Computed values

Within hybrid DFT (HSE06), polar Pca2₁ Hf<sub>0.5</sub>Zr<sub>0.5</sub>O<sub>2</sub> with cation-site fractions of 3.12% Gd and 3.12% Ta (stress-free, one quasi-random Hf15Zr15GdTaO64 cell, single domain, axis 1 the long one and 3 along the polarization as counted from fluorite) (remark: not checked against measurements) is found to have an elastic constant C<sub>11</sub> of 350 GPa, an elastic constant C<sub>22</sub> of 408 GPa, an elastic constant C<sub>33</sub> of 397 GPa, an elastic constant C<sub>23</sub> of 131 GPa, an elastic constant C<sub>13</sub> of 99 GPa and an elastic constant C<sub>12</sub> of 135 GPa.

La-substituted polar orthorhombic ZrO<sub>2</sub> with La on 6.25% of cation sites and 1.56% of the O sites vacant to compensate it ((001) film at -2% biaxial strain, one quasi-random Zr30La2O63 cell, single domain, axis 1 the long one and 3 along the polarization as counted from fluorite) was studied in r²SCAN+rVV10 (remark: not checked against measurements), where its elastic constant C<sub>11</sub> equals 395 GPa, its elastic constant C<sub>22</sub> equals 340 GPa, its elastic constant C<sub>33</sub> equals 380 GPa, its elastic constant C<sub>23</sub> equals 141 GPa, its elastic constant C<sub>13</sub> equals 134 GPa and its elastic constant C<sub>12</sub> equals 167 GPa.

wurtzite GaN with Ca on 16.7% of the cation sites and Ti on 16.7% of the cation sites ((0001) film at 0% biaxial strain, one quasi-random Ga32Ca8Ti8N48 cell, single domain) was studied in DFT (LDA) (remark: not checked against measurements), where its elastic constant C<sub>11</sub> equals 265 GPa, its elastic constant C<sub>12</sub> equals 133 GPa, its elastic constant C<sub>13</sub> equals 115 GPa, its elastic constant C<sub>33</sub> equals 241 GPa and its elastic constant C<sub>44</sub> equals 67 GPa.

wurtzite ZnO with Al on 8.33% of the cation sites and compensating vacancies on 4.17% of the cation sites (stress-free, one quasi-random Zn42Al4O48 cell, single domain) was studied in DFT (r2SCAN) (remark: not checked against measurements), where its elastic constant C<sub>11</sub> equals 194 GPa, its elastic constant C<sub>12</sub> equals 113 GPa, its elastic constant C<sub>13</sub> equals 99 GPa, its elastic constant C<sub>33</sub> equals 199 GPa and its elastic constant C<sub>44</sub> equals 38 GPa.

Within DFT-PBEsol, Ga-substituted polar orthorhombic ZrO<sub>2</sub> with Ga on 6.25% of cation sites and 1.56% of the O sites vacant to compensate it ((001) film at -2% biaxial strain, one quasi-random Zr30Ga2O63 cell, single domain, axis 1 the long one and 3 along the polarization as counted from fluorite) (remark: not checked against measurements) is found to have an elastic constant C<sub>11</sub> of 377 GPa, an elastic constant C<sub>22</sub> of 385 GPa, an elastic constant C<sub>33</sub> of 404 GPa, an elastic constant C<sub>23</sub> of 149 GPa, an elastic constant C<sub>13</sub> of 122 GPa and an elastic constant C<sub>12</sub> of 184 GPa.

Within DFT (LDA), In-doped wurtzite ZnO with In on 4.17% of cation sites and charge-compensating vacancies on 2.08% of cation sites (stress-free, one quasi-random Zn45In2O48 cell, single domain) (remark: not checked against measurements; the gap is narrow, which makes responses unsure) is found to have an elastic constant C<sub>11</sub> of 200 GPa, an elastic constant C<sub>12</sub> of 124 GPa, an elastic constant C<sub>13</sub> of 104 GPa, an elastic constant C<sub>33</sub> of 175 GPa and an elastic constant C<sub>44</sub> of 36 GPa.

Al,Gd-codoped polar orthorhombic (Pca2_1) ZrO<sub>2</sub> with Al on 6.25% and Gd on 6.25% of the cation sites and compensating vacancies on 3.12% of the O sites (stress-free, one quasi-random Zr28Al2Gd2O62 cell, single domain, axis 1 the long one and 3 along the polarization as counted from fluorite) was studied in hybrid DFT (HSE06) (remark: not checked against measurements; a more distorted form of the stress-free polar phase is lower), where its elastic constant C<sub>11</sub> equals 266 GPa, its elastic constant C<sub>22</sub> equals 362 GPa, its elastic constant C<sub>33</sub> equals 347 GPa, its elastic constant C<sub>23</sub> equals 119 GPa, its elastic constant C<sub>13</sub> equals 82 GPa and its elastic constant C<sub>12</sub> equals 111 GPa.

Ti-doped wurtzite ZnO with Ti on 4.17% of cation sites and charge-compensating vacancies on 4.17% of cation sites (stress-free, one quasi-random Zn44Ti2O48 cell, single domain) was studied in hybrid DFT (HSE06) (remark: not checked against measurements), where its elastic constant C<sub>11</sub> equals 186 GPa, its elastic constant C<sub>12</sub> equals 102 GPa, its elastic constant C<sub>13</sub> equals 89 GPa, its elastic constant C<sub>33</sub> equals 185 GPa and its elastic constant C<sub>44</sub> equals 40 GPa.

Within DFT (LDA), In-substituted polar orthorhombic HfO<sub>2</sub> with In on 18.8% of cation sites and 4.69% of the O sites vacant to compensate it (stress-free, one quasi-random Hf26In6O61 cell, single domain, axis 1 the long one and 3 along the polarization as counted from fluorite) (remark: not checked against measurements; the polar phase is strongly distorted) is found to have an elastic constant C<sub>11</sub> of 338 GPa, an elastic constant C<sub>22</sub> of 384 GPa, an elastic constant C<sub>33</sub> of 394 GPa, an elastic constant C<sub>23</sub> of 138 GPa, an elastic constant C<sub>13</sub> of 112 GPa and an elastic constant C<sub>12</sub> of 135 GPa.

wurtzite GaN doped with 16.7% In on the cation sites (stress-free, one quasi-random Ga40In8N48 cell, single domain) was studied in hybrid DFT (HSE06) (remark: not checked against measurements), where its elastic constant C<sub>11</sub> equals 336 GPa, its elastic constant C<sub>12</sub> equals 129 GPa, its elastic constant C<sub>13</sub> equals 98 GPa, its elastic constant C<sub>33</sub> equals 363 GPa and its elastic constant C<sub>44</sub> equals 90 GPa.

Within DFT-PBEsol, polar orthorhombic (Pca21) HfO2 with Gd on 6.25% of the cation sites and compensating vacancies on 1.56% of the O sites ((001) film at 0% biaxial strain, one quasi-random Hf30Gd2O63 cell, single domain, axis 1 the long one and 3 along the polarization as counted from fluorite) (remark: not checked against measurements) is found to have an elastic constant C<sub>11</sub> of 367 GPa, an elastic constant C<sub>22</sub> of 376 GPa, an elastic constant C<sub>33</sub> of 372 GPa, an elastic constant C<sub>23</sub> of 126 GPa, an elastic constant C<sub>13</sub> of 116 GPa and an elastic constant C<sub>12</sub> of 147 GPa.

Within DFT (LDA), wurtzite Al0.67Sc0.33N with Y on 16.7% of the cation sites ((0001) film at +3% biaxial strain, one quasi-random Al24Sc16Y8N48 cell, single domain) (remark: not checked against measurements) is found to have an elastic constant C<sub>11</sub> of 241 GPa, an elastic constant C<sub>12</sub> of 150 GPa, an elastic constant C<sub>13</sub> of 129 GPa, an elastic constant C<sub>33</sub> of 132 GPa and an elastic constant C<sub>44</sub> of 121 GPa.

polar Pca2₁ Hf<sub>0.5</sub>Zr<sub>0.5</sub>O<sub>2</sub> with cation-site fractions of 6.25% Y and 6.25% Ta ((001) film at +2% biaxial strain, one quasi-random Hf14Zr14Y2Ta2O64 cell, single domain, axis 1 the long one and 3 along the polarization as counted from fluorite) was studied in r²SCAN+rVV10 (remark: not checked against measurements), where its elastic constant C<sub>11</sub> equals 234 GPa, its elastic constant C<sub>22</sub> equals 362 GPa, its elastic constant C<sub>33</sub> equals 347 GPa, its elastic constant C<sub>23</sub> equals 106 GPa, its elastic constant C<sub>13</sub> equals 63 GPa and its elastic constant C<sub>12</sub> equals 68 GPa.

wurtzite AlN doped with 25% Er on the cation sites (stress-free, one quasi-random Al36Er12N48 cell, single domain) was studied in r²SCAN+rVV10 (remark: not checked against measurements), where its elastic constant C<sub>11</sub> equals 295 GPa, its elastic constant C<sub>12</sub> equals 137 GPa, its elastic constant C<sub>13</sub> equals 122 GPa, its elastic constant C<sub>33</sub> equals 265 GPa and its elastic constant C<sub>44</sub> equals 90 GPa.

wurtzite GaN doped with 33.3% Y on the cation sites ((0001) film at +1% biaxial strain, one quasi-random Ga32Y16N48 cell, single domain) was studied in DFT (r2SCAN) (remark: not checked against measurements), where its elastic constant C<sub>11</sub> equals 228 GPa, its elastic constant C<sub>12</sub> equals 119 GPa, its elastic constant C<sub>13</sub> equals 110 GPa, its elastic constant C<sub>33</sub> equals 206 GPa and its elastic constant C<sub>44</sub> equals 68 GPa.

Within hybrid DFT (HSE06), polar orthorhombic (Pca21) HfO<sub>2</sub> with Sn on 18.8% of the cation sites (stress-free, one quasi-random Hf26Sn6O64 cell, single domain, axis 1 the long one and 3 along the polarization as counted from fluorite) (remark: not checked against measurements) is found to have an elastic constant C<sub>11</sub> of 105 GPa, an elastic constant C<sub>22</sub> of 369 GPa, an elastic constant C<sub>33</sub> of 342 GPa, an elastic constant C<sub>23</sub> of 99 GPa, an elastic constant C<sub>13</sub> of -22 GPa and an elastic constant C<sub>12</sub> of 48 GPa.